DFT results

w-aluminium nitride, Ca-for-Al substitution, ground-state configuration in each charge state by DD-r2SCAN (remark: not checked against measurements) -> relaxation volume of the defect with charge 0 12.2 Å3, slope of the defect formation energy versus biaxial strain in the (001) plane (tensile positive) for charge state 0 -286 meV/%, strain derivative of the defect formation energy under uniaxial tension along [100], charge state 0 -102 meV/%
wurtzite gallium mononitride, Ru interstitial defect, at the lowest point of the migration energy curve by r2SCAN meta-GGA (remark: not checked against measurements) -> V_rel (q = +2, E_F = VBM) 14.4 Å3, relaxation volume in charge state +2 with the Fermi level at the conduction band minimum 25.8 Å3
4H-SiC [P63mc], interstitial Pt, in its lowest form at each charge by r2SCAN meta-GGA (remark: not checked against measurements) -> V_rel (q = +1, E_F = VBM) 21.7 Å3, relaxation volume in charge state +1 with the Fermi level at the conduction band minimum 22.1 Å3, strain derivative of the defect formation energy, dE_f/dε, for biaxial tension in the (001) plane, q = +1, E_F at the VBM -661 meV/%, rate of change of the formation energy with uniaxial-stress tensile strain along [100], q = +1, Fermi energy at the valence band edge, lowest value over orientations -295 meV/%, maximum strain derivative of the defect formation energy over orientations, uniaxial tension along [100], charge state +1, Fermi level at the VBM -216 meV/%
cubic diamond (carbon), Ge at a substitutional site adjacent to O at a substitutional site, ground-state configuration in each charge state by r2SCAN meta-GGA -> V_rel (q = +1, E_F = VBM) 13.1 Å3, relaxation volume in charge state +1 with the Fermi level at the conduction band minimum 14.0 Å3, (dE_f/dε_∥)_min over orientations, (001) biaxial strain, tension positive, q = +1, E_F = E_VBM -714 meV/%, maximum dE_f/dε over defect orientations for biaxial tensile strain in the (001) plane, q = +1, E_F at the VBM -555 meV/%, rate of change of the formation energy with uniaxial-stress tensile strain along [110], q = +1, Fermi energy at the valence band edge, lowest value over orientations -455 meV/%, maximum strain derivative of the defect formation energy over orientations, uniaxial tension along [110], charge state +1, Fermi level at the VBM -249 meV/%
indium gallium zinc oxide [P2/m, monoclinic], O vacancy, cation-ordered cell, minimum-energy defect configuration for every charge state by r2SCAN meta-GGA (remark: not checked against measurements) -> V_rel (q = +2, E_F = VBM) 7.7 Å3, relaxation volume in charge state +2 with the Fermi level at the conduction band minimum 14.1 Å3, strain derivative of the defect formation energy, dE_f/dε, for biaxial tension in the (001) plane, q = +2, E_F at the VBM 91 meV/%, strain derivative of the defect formation energy under uniaxial tension along [100], charge state +2, Fermi level at the VBM -7 meV/%
ferroelectric orthorhombic hafnium(IV) oxide, S interstitial defect, at the lowest point of the migration energy curve by HSE06 hybrid DFT (remark: a rival form or path lies close; not checked against measurements) -> V_rel (q = -2, E_F = VBM) 18.9 Å3, relaxation volume in charge state -2 with the Fermi level at the conduction band minimum 16.1 Å3
diamond cubic elemental silicon [Fd-3m, cubic], In at a substitutional site adjacent to a F interstitial defect, ground-state configuration in each charge state by DD-r2SCAN -> relaxation volume of the defect with charge 0 23.2 Å3, biaxial strain coefficient of the defect formation energy ((001) plane, tensile positive), lowest value over all orientations, charge state 0 -186 meV/%, biaxial strain coefficient of the defect formation energy ((001) plane, tensile positive), highest value over all orientations, charge state 0 -173 meV/%, strain derivative of the defect formation energy for uniaxial stress along [110] (tensile strain positive), charge state 0, minimum over defect orientations -122 meV/%, maximum ∂E_form/∂ε over orientations, uniaxial tension along [110] with lateral relaxation, charge state 0 -52 meV/%
fcc elemental rhodium, Ag at a substitutional site adjacent to the vacancy, at the lowest point of the migration energy curve by r2SCAN meta-GGA (remark: the same calculation in PBEsol missed its lab check) -> relaxation volume -1.7 Å3
monoclinic zirconium(IV) oxide, Cu-for-Zr substitution, ground-state configuration in each charge state by DD-r2SCAN (remark: not checked against measurements) -> V_rel (q = -3, E_F = VBM) 9.0 Å3, relaxation volume in charge state -3 with the Fermi level at the conduction band minimum 8.1 Å3, strain derivative of the defect formation energy, dE_f/dε, for biaxial tension in the (001) plane, q = -3, E_F at the VBM -211 meV/%, strain derivative of the defect formation energy under uniaxial tension along [100], charge state -3, Fermi level at the VBM -151 meV/%
HfSiO4 [I41/amd], B on Si's site next to interstitial H, in its lowest form at each charge by HSE06 hybrid DFT (remark: not checked against measurements) -> V_rel (q = +1, E_F = VBM) -3.4 Å3, relaxation volume in charge state +1 with the Fermi level at the conduction band minimum 0.5 Å3
NiAl [Pm-3m], Cu on Al's site by r2SCAN meta-GGA -> ΔV_rel, 216-site supercell -1.8 Å3, shortest defect–Ni distance 2.51 Å, Bader charge on the Cu point-defect atom -0.11 e
β-gallium sesquioxide [C2/m, monoclinic], Pt-for-Ga substitution, ground-state configuration in each charge state by DD-r2SCAN (remark: not checked against measurements) -> relaxation volume of the defect with charge 0 6.2 Å3
θ-aluminum(III) oxide [C2/m, monoclinic], F-for-O substitution adjacent to a N-for-O substitution, ground-state configuration in each charge state by DD-r2SCAN (remark: not checked against measurements) -> V_rel (q = -2, E_F = VBM) 9.4 Å3, relaxation volume in charge state -2 with the Fermi level at the conduction band minimum -5.0 Å3, strain derivative of the defect formation energy, dE_f/dε, for biaxial tension in the (001) plane, q = -2, E_F at the VBM -217 meV/%, strain derivative of the defect formation energy under uniaxial tension along [100], charge state -2, Fermi level at the VBM -66 meV/%
body-centered cubic molybdenum, Mn at a substitutional site adjacent to the vacancy, at the lowest point of the migration energy curve by RPBE (remark: a rival form or path lies close; a doubtful electronic state; the same calculation in PBEsol missed its lab check) -> relaxation volume -8.1 Å3
LiAl [Fd-3m], Li vacancy by r2SCAN meta-GGA -> ΔV_rel, 108-site supercell -5.4 Å3
hafnium zirconate [Pc, monoclinic], F-for-O substitution adjacent to a N-for-O substitution, chemically ordered alloy, most stable configuration at every charge state by DD-r2SCAN (remark: not checked against measurements) -> V_rel (q = +2, E_F = VBM) 5.4 Å3, relaxation volume in charge state +2 with the Fermi level at the conduction band minimum 9.7 Å3, strain derivative of the defect formation energy, dE_f/dε, for biaxial tension in the (001) plane, q = +2, E_F at the VBM -71 meV/%, strain derivative of the defect formation energy under uniaxial tension along [100], charge state +2, Fermi level at the VBM -5 meV/%
gold [Fm-3m, cubic], Pt at a substitutional site by r2SCAN meta-GGA (remark: the same calculation in PBEsol missed its lab check) -> relaxation volume -2.6 Å3, slope of the defect formation energy versus biaxial strain in the (111) plane (tensile positive) 13 meV/%, strain derivative of the defect formation energy under uniaxial tension along [100] 2 meV/%
Ir [Fm-3m], Fe on Ir's site by r2SCAN meta-GGA -> ΔV_rel, 216-site supercell -1.6 Å3, shortest defect–Ir distance 2.70 Å, Bader charge on the Fe point-defect atom 0.89 e, Fe defect site moment along the supercell's total magnetic moment 3.17 μB
alpha-moly disilicide [I4/mmm, tetragonal], Co-for-Mo substitution by r2SCAN meta-GGA (remark: not checked against measurements) -> relaxation volume -3.0 Å3, local magnetic moment on the solute atom 1.4 μB, ΔM_tot (defective minus pristine cell) 1.9 μB, slope of the defect formation energy versus biaxial strain in the (001) plane (tensile positive) 32 meV/%, strain derivative of the defect formation energy under uniaxial tension along [100] 12 meV/%
bixbyite yttrium sesquioxide, Si-for-Y substitution adjacent to a H interstitial defect, ground-state configuration in each charge state by r2SCAN meta-GGA (remark: not checked against measurements) -> relaxation volume of the defect with charge 0 0.9 Å3, slope of the defect formation energy versus biaxial strain in the (001) plane (tensile positive) for charge state 0 -9 meV/%, strain derivative of the defect formation energy for uniaxial stress along [110] (tensile strain positive), charge state 0, minimum over defect orientations -29 meV/%, maximum ∂E_form/∂ε over orientations, uniaxial tension along [110] with lateral relaxation, charge state 0 22 meV/%
calcium difluoride [Fm-3m, cubic], O-for-F substitution adjacent to the Ca vacancy, ground-state configuration in each charge state by r2SCAN meta-GGA (remark: not checked against measurements) -> V_rel (q = -2, E_F = VBM) 18.6 Å3, relaxation volume in charge state -2 with the Fermi level at the conduction band minimum -2.9 Å3
bromellite (beryllium monoxide), Be vacancy adjacent to a H interstitial defect, ground-state configuration in each charge state by HSE06 hybrid DFT (remark: not checked against measurements) -> V_rel (q = -1, E_F = VBM) 3.0 Å3, relaxation volume in charge state -1 with the Fermi level at the conduction band minimum -5.0 Å3, strain derivative of the defect formation energy, dE_f/dε, for biaxial tension in the (001) plane, q = -1, E_F at the VBM -115 meV/%, rate of change of the formation energy with uniaxial-stress tensile strain along [100], q = -1, Fermi energy at the valence band edge, lowest value over orientations -59 meV/%, maximum strain derivative of the defect formation energy over orientations, uniaxial tension along [100], charge state -1, Fermi level at the VBM -35 meV/%
boron nitride [F-43m, cubic], C-for-B substitution adjacent to the B vacancy, ground-state configuration in each charge state by r2SCAN meta-GGA (remark: not checked against measurements) -> relaxation volume of the defect with charge 0 -0.2 Å3, biaxial strain coefficient of the defect formation energy ((001) plane, tensile positive), lowest value over all orientations, charge state 0 -25 meV/%, biaxial strain coefficient of the defect formation energy ((001) plane, tensile positive), highest value over all orientations, charge state 0 21 meV/%, strain derivative of the defect formation energy for uniaxial stress along [110] (tensile strain positive), charge state 0, minimum over defect orientations -52 meV/%, maximum ∂E_form/∂ε over orientations, uniaxial tension along [110] with lateral relaxation, charge state 0 37 meV/%
c-diindium trioxide, F-for-O substitution adjacent to a Mg-for-In substitution, ground-state configuration in each charge state by r2SCAN meta-GGA (remark: not checked against measurements) -> relaxation volume of the defect with charge 0 -3.7 Å3, biaxial strain coefficient of the defect formation energy ((001) plane, tensile positive), lowest value over all orientations, charge state 0 34 meV/%, biaxial strain coefficient of the defect formation energy ((001) plane, tensile positive), highest value over all orientations, charge state 0 43 meV/%, strain derivative of the defect formation energy for uniaxial stress along [110] (tensile strain positive), charge state 0, minimum over defect orientations 7 meV/%, maximum ∂E_form/∂ε over orientations, uniaxial tension along [110] with lateral relaxation, charge state 0 22 meV/%
quartz (silicon(IV) oxide) [P3221, trigonal], Bi-for-Si substitution, ground-state configuration in each charge state by DD-r2SCAN (remark: not checked against measurements) -> V_rel (q = +1, E_F = VBM) 4.5 Å3, relaxation volume in charge state +1 with the Fermi level at the conduction band minimum 25.2 Å3, strain derivative of the defect formation energy, dE_f/dε, for biaxial tension in the (001) plane, q = +1, E_F at the VBM -9 meV/%, rate of change of the formation energy with uniaxial-stress tensile strain along [100], q = +1, Fermi energy at the valence band edge, lowest value over orientations -19 meV/%, maximum strain derivative of the defect formation energy over orientations, uniaxial tension along [100], charge state +1, Fermi level at the VBM 26 meV/%
anatase TiO2 [I41/amd], Co on Ti's site, in its lowest form at each charge by r2SCAN meta-GGA (remark: not checked against measurements) -> V_rel (q = -1, E_F = VBM) 0.2 Å3, relaxation volume in charge state -1 with the Fermi level at the conduction band minimum 0.8 Å3
copper dialuminide [I4/mcm, tetragonal], vanadium-for-Al substitution by r2SCAN meta-GGA (remark: it's magnetic in only some functionals) -> ΔV_rel, 192-site supercell -1.2 Å3, shortest defect–Al distance 2.64 Å, off-center displacement of the V defect atom 0.23 Å, Bader charge on the V point-defect atom 0.61 e, V defect site moment along the supercell's total magnetic moment 2.22 μB
MnP-type nickel monosilicide, Au-for-Ni substitution by RPBE (remark: not checked against measurements) -> relaxation volume 10.0 Å3, slope of the defect formation energy versus biaxial strain in the (001) plane (tensile positive) -131 meV/%, strain derivative of the defect formation energy under uniaxial tension along [100] -27 meV/%
Al [Fm-3m], Y on Al's site by r2SCAN meta-GGA (remark: the same calculation in PBEsol missed its lab check) -> relaxation volume 17.9 Å3, slope of the defect formation energy versus biaxial strain in the (111) plane (tensile positive) -122 meV/%, strain derivative of the defect formation energy under uniaxial tension along [100] -35 meV/%
InSb [F-43m], Y on In's site at the intrinsic stacking fault on (111), charge 0 by r2SCAN (VASP) -> ΔV_rel at a site remote from the fault plane 14.4 Å3
sinoite (disilicon dinitride oxide), antisite O on the N sublattice adjacent to a H interstitial defect, ground-state configuration in each charge state by DD-r2SCAN (remark: not checked against measurements) -> relaxation volume of the defect with charge 0 4.1 Å3, slope of the defect formation energy versus biaxial strain in the (001) plane (tensile positive) for charge state 0 -103 meV/%, strain derivative of the defect formation energy under uniaxial tension along [100], charge state 0 -3 meV/%
osbornite (titanium(III) nitride), O-for-N substitution by RPBE (remark: not checked against measurements) -> relaxation volume 1.3 Å3, slope of the defect formation energy versus biaxial strain in the (001) plane (tensile positive) -33 meV/%, strain derivative of the defect formation energy under uniaxial tension along [100] -13 meV/%